DFT results

Task: estimate the SevenNet-0 (machine-learned potential) result for FeCuZn6 in P4/mmm (remark: not the ground state).
Answer: Hill shear modulus 19.58 GPa, polycrystalline Young's modulus (Hill) 55.26 GPa, elastic stiffness coefficient c11 125.6 GPa, elastic stiffness coefficient c12 98.64 GPa, elastic stiffness coefficient c13 93.13 GPa and elastic stiffness coefficient c33 116.9 GPa

Task: estimate the PET-OMAD-S (machine-learned potential) result for HfPbGe2O8 in C2/m, monoclinic.
Answer: Hill shear modulus 94.38 GPa, polycrystalline Young's modulus (Hill) 244.4 GPa, Poisson's ratio (Voigt–Reuss–Hill average) 0.295, v_L (polycrystal) 6.341 km/s, transverse sound velocity v_t of the polycrystalline aggregate 3.421 km/s and θ_D from elastic constants 506.5 K

Q: What does PBEsol give for LaScIn2O6 in R-3?
A: The Hill shear modulus is 55.01 GPa, the polycrystalline Young's modulus (Hill) is 144.0 GPa, the elastic stiffness coefficient c11 is 229.8 GPa, the elastic stiffness coefficient c12 is 98.20 GPa and the elastic stiffness coefficient c13 is 74.32 GPa.

Q: What does PBEsol give for Na2SrGeCl6 in R3, rhombohedral?
A: The Hill shear modulus is 9.09 GPa, the polycrystalline Young's modulus (Hill) is 24.37 GPa, the elastic stiffness coefficient c11 is 37.14 GPa, the elastic stiffness coefficient c12 is 21.03 GPa and the elastic stiffness coefficient c13 is 20.33 GPa.

Q: What does PBEsol give for CsKAuP in Ama2, orthorhombic?
A: The Hill shear modulus is 6.56 GPa, the polycrystalline Young's modulus (Hill) is 17.82 GPa, the Poisson's ratio (Voigt–Reuss–Hill average) is 0.359, the v_L (polycrystal) is 2.350 km/s and the transverse sound velocity v_t of the polycrystalline aggregate is 1.102 km/s.

Q: What does MACE-MPA-0 (machine-learned potential) give for Ca4BiS2Br in I4/mmm?
A: The Hill shear modulus is 25.61 GPa, the polycrystalline Young's modulus (Hill) is 63.83 GPa, the elastic stiffness coefficient c11 is 97.60 GPa, the elastic stiffness coefficient c12 is 21.18 GPa, the elastic stiffness coefficient c13 is 16.59 GPa and the elastic stiffness coefficient c33 is 76.48 GPa.

Q: What does EAM (force field) give for Ta3W5 in Cmmm, orthorhombic?
A: The Hill shear modulus is 116.8 GPa, the polycrystalline Young's modulus (Hill) is 304.7 GPa, the Poisson's ratio (Voigt–Reuss–Hill average) is 0.305, the v_L (polycrystal) is 4.758 km/s, the transverse sound velocity v_t of the polycrystalline aggregate is 2.522 km/s and the θ_D from elastic constants is 329.4 K.

Task: estimate the SevenNet-0 (machine-learned potential) result for AlGeP in R3m, rhombohedral.
Answer: Hill shear modulus 26.96 GPa, polycrystalline Young's modulus (Hill) 72.28 GPa, elastic stiffness coefficient c11 111.0 GPa, elastic stiffness coefficient c12 57.77 GPa, elastic stiffness coefficient c13 52.27 GPa and elastic stiffness coefficient c33 133.8 GPa

Q: What does MACE-MPA-0 (machine-learned potential) give for ReAg8 in I4/mmm?
A: The Hill shear modulus is 33.90 GPa, the polycrystalline Young's modulus (Hill) is 91.12 GPa, the elastic stiffness coefficient c11 is 148.0 GPa, the elastic stiffness coefficient c12 is 55.07 GPa, the elastic stiffness coefficient c13 is 87.55 GPa and the elastic stiffness coefficient c33 is 119.9 GPa.

Q: What does SevenNet-0 (machine-learned potential) give for Ga2Al2P3N in P3m1, trigonal?
A: The Hill shear modulus is 32.14 GPa, the polycrystalline Young's modulus (Hill) is 85.97 GPa, the elastic stiffness coefficient c11 is 128.0 GPa, the elastic stiffness coefficient c12 is 74.25 GPa, the elastic stiffness coefficient c13 is 59.72 GPa and the elastic stiffness coefficient c33 is 150.6 GPa.

Task: estimate the PET-OMat-S+D3(BJ) (machine-learned potential) result for In2SSeTe in Cm.
Answer: Hill shear modulus 13.28 GPa, polycrystalline Young's modulus (Hill) 33.84 GPa, Poisson's ratio (Voigt–Reuss–Hill average) 0.274, v_L (polycrystal) 2.869 km/s, transverse sound velocity v_t of the polycrystalline aggregate 1.600 km/s and θ_D from elastic constants 170.7 K

Task: estimate the PBEsol result for ordered Hf0.5Zr0.5O2 in Cmmm, orthorhombic.
Answer: Hill shear modulus 100.4 GPa, polycrystalline Young's modulus (Hill) 261.4 GPa, Poisson's ratio (Voigt–Reuss–Hill average) 0.302, v_L (polycrystal) 6.927 km/s and transverse sound velocity v_t of the polycrystalline aggregate 3.692 km/s

Task: estimate the PET-OMat-S (machine-learned potential) result for Rb3RhH6 in Fm-3m, cubic.
Answer: Hill shear modulus 12.78 GPa, polycrystalline Young's modulus (Hill) 31.88 GPa, elastic stiffness coefficient c11 43.98 GPa, elastic stiffness coefficient c12 9.56 GPa, elastic stiffness coefficient c44 10.45 GPa and Poisson's ratio (Voigt–Reuss–Hill average) 0.247

Task: estimate the PBEsol result for AgIn2AsSe2 in I-4m2, tetragonal.
Answer: Hill shear modulus 17.28 GPa, polycrystalline Young's modulus (Hill) 46.88 GPa, elastic stiffness coefficient c11 84.37 GPa, elastic stiffness coefficient c12 32.31 GPa, elastic stiffness coefficient c13 46.75 GPa and elastic stiffness coefficient c33 68.41 GPa

Task: estimate the PET-MAD-S 1.6 (machine-learned potential) result for TaRu3Al2 in P4/mmm, tetragonal.
Answer: Hill shear modulus 119.3 GPa, polycrystalline Young's modulus (Hill) 300.5 GPa, elastic stiffness coefficient c11 388.7 GPa, elastic stiffness coefficient c12 132.6 GPa, elastic stiffness coefficient c13 106.4 GPa and elastic stiffness coefficient c33 400.4 GPa

Task: estimate the PBEsol result for chalcopyrite AgGaTe2.
Answer: Hill shear modulus 18.14 GPa, polycrystalline Young's modulus (Hill) 48.45 GPa, elastic stiffness coefficient c11 65.74 GPa, elastic stiffness coefficient c12 41.60 GPa, elastic stiffness coefficient c13 41.48 GPa and elastic stiffness coefficient c33 62.23 GPa

Task: estimate the PET-OMAD-S (machine-learned potential) result for ordered Mg0.25Hg0.5Zn0.25S in R3m, rhombohedral.
Answer: Hill shear modulus 18.17 GPa, polycrystalline Young's modulus (Hill) 49.57 GPa, elastic stiffness coefficient c11 88.13 GPa, elastic stiffness coefficient c12 46.55 GPa, elastic stiffness coefficient c13 44.02 GPa and elastic stiffness coefficient c33 102.0 GPa

Task: estimate the MACE-MPA-0 (machine-learned potential) result for Pb2CdSnSe4 in P2/m, monoclinic.
Answer: Hill shear modulus 18.85 GPa, polycrystalline Young's modulus (Hill) 49.79 GPa, Poisson's ratio (Voigt–Reuss–Hill average) 0.321, v_L (polycrystal) 3.153 km/s, transverse sound velocity v_t of the polycrystalline aggregate 1.619 km/s and θ_D from elastic constants 178.3 K

Task: estimate the EAM (force field) result for WTaAl10 in P312.
Answer: Hill shear modulus 18.95 GPa, polycrystalline Young's modulus (Hill) 52.13 GPa, elastic stiffness coefficient c11 109.6 GPa, elastic stiffness coefficient c12 70.93 GPa, elastic stiffness coefficient c13 41.20 GPa and elastic stiffness coefficient c33 106.4 GPa

Q: What does SevenNet-l3i5 (machine-learned potential) give for Pb2AlNbO6 in Fm-3m, cubic?
A: The Hill shear modulus is 78.25 GPa, the polycrystalline Young's modulus (Hill) is 203.4 GPa, the elastic stiffness coefficient c11 is 253.2 GPa, the elastic stiffness coefficient c12 is 127.0 GPa, the elastic stiffness coefficient c44 is 90.38 GPa and the ω_max(Γ) of the simulation cell is 781.5 cm-1.

Q: What does r2SCAN give for ordered Sn0.25Ge0.75S0.25Te0.75 in Pm, monoclinic?
A: The Hill shear modulus is 19.26 GPa, the polycrystalline Young's modulus (Hill) is 47.56 GPa, the Poisson's ratio (Voigt–Reuss–Hill average) is 0.234, the v_L (polycrystal) is 3.163 km/s and the transverse sound velocity v_t of the polycrystalline aggregate is 1.863 km/s.

Task: estimate the PET-MAD-S 1.6 (machine-learned potential) result for BaAl2Po4 in I422, tetragonal.
Answer: Hill shear modulus 13.50 GPa, polycrystalline Young's modulus (Hill) 33.52 GPa, elastic stiffness coefficient c11 31.96 GPa, elastic stiffness coefficient c12 14.81 GPa, elastic stiffness coefficient c13 13.08 GPa and elastic stiffness coefficient c33 52.06 GPa

Task: estimate the PBEsol result for CaBeF4 in I41/a, tetragonal.
Answer: Hill shear modulus 42.42 GPa, polycrystalline Young's modulus (Hill) 110.0 GPa, elastic stiffness coefficient c11 151.0 GPa, elastic stiffness coefficient c12 69.08 GPa and elastic stiffness coefficient c13 60.98 GPa

Q: What does PET-OMat-S (machine-learned potential) give for Sr3CaRh6Mg2 in R3m?
A: The Hill shear modulus is 29.42 GPa, the polycrystalline Young's modulus (Hill) is 78.42 GPa, the ω_max(Γ) of the simulation cell is 300.5 cm-1, the enthalpy of mixing ΔH_mix from the R-3m end members Ca2Rh3Mg and Sr2Rh3Mg is 4.374 meV per atom, the Poisson's ratio (Voigt–Reuss–Hill average) is 0.333 and the v_L (polycrystal) is 4.207 km/s.

Q: What does PET-OMat-S (machine-learned potential) give for Hg3S2Se in P-4m2?
A: The Hill shear modulus is 16.34 GPa, the polycrystalline Young's modulus (Hill) is 43.81 GPa, the elastic stiffness coefficient c11 is 73.40 GPa, the elastic stiffness coefficient c12 is 24.02 GPa, the elastic stiffness coefficient c13 is 40.21 GPa and the elastic stiffness coefficient c33 is 57.23 GPa.

Q: What does MACE-MPA-0 (machine-learned potential) give for Na2Li2HfO4 in C2/m, monoclinic?
A: The Hill shear modulus is 40.74 GPa, the polycrystalline Young's modulus (Hill) is 101.5 GPa, the Poisson's ratio (Voigt–Reuss–Hill average) is 0.245, the v_L (polycrystal) is 5.175 km/s, the transverse sound velocity v_t of the polycrystalline aggregate is 3.007 km/s and the θ_D from elastic constants is 429.4 K.

Task: estimate the PBEsol result for 2H-SiC in P63mc (started as wurtzite).
Answer: Hill shear modulus 184.7 GPa, polycrystalline Young's modulus (Hill) 433.7 GPa, elastic stiffness coefficient c11 503.5 GPa, elastic stiffness coefficient c12 110.3 GPa and elastic stiffness coefficient c13 56.34 GPa
In experiments on SiC (hexagonal, P63mc), the Young's modulus is 400 GPa. In experiments on SiC (α, P63mc), the shear modulus is 177 GPa (ceramic, sintered).

Task: estimate the MACE-MPA-0 (machine-learned potential) result for Ba2ZnO2Br2 in C2/m.
Answer: Hill shear modulus 11.59 GPa, polycrystalline Young's modulus (Hill) 30.94 GPa, Poisson's ratio (Voigt–Reuss–Hill average) 0.334, v_L (polycrystal) 3.102 km/s, transverse sound velocity v_t of the polycrystalline aggregate 1.548 km/s and θ_D from elastic constants 174.4 K

Q: What does PET-MAD-S 1.6 (machine-learned potential) give for LaAlGe2 in P-3m1, trigonal?
A: The Hill shear modulus is 31.97 GPa, the polycrystalline Young's modulus (Hill) is 82.26 GPa, the elastic stiffness coefficient c11 is 108.3 GPa, the elastic stiffness coefficient c12 is 48.75 GPa, the elastic stiffness coefficient c13 is 39.09 GPa and the elastic stiffness coefficient c33 is 107.7 GPa.

Task: estimate the MACE-MPA-0 (machine-learned potential) result for Y2RuNi in P4/mmm.
Answer: Hill shear modulus 43.41 GPa, polycrystalline Young's modulus (Hill) 112.4 GPa, elastic stiffness coefficient c11 168.8 GPa, elastic stiffness coefficient c12 49.30 GPa, elastic stiffness coefficient c13 54.19 GPa and elastic stiffness coefficient c33 165.3 GPa

Task: estimate the PET-OMat-S (machine-learned potential) result for TiIr2Ga in P4/mmm, tetragonal.
Answer: Hill shear modulus 80.22 GPa, polycrystalline Young's modulus (Hill) 213.8 GPa, elastic stiffness coefficient c11 378.7 GPa, elastic stiffness coefficient c12 108.9 GPa, elastic stiffness coefficient c13 162.7 GPa and elastic stiffness coefficient c33 296.7 GPa

Task: estimate the PET-MAD-S 1.6 (machine-learned potential) result for RbCdYBr5Cl in P1.
Answer: Hill shear modulus 4.95 GPa, polycrystalline Young's modulus (Hill) 13.09 GPa, ω_max(Γ) of the simulation cell 246.5 cm-1, enthalpy of mixing ΔH_mix from the P312 end members RbCdYBr6 and RbCdYCl6 -1.631 meV per atom, Poisson's ratio (Voigt–Reuss–Hill average) 0.323 and v_L (polycrystal) 2.300 km/s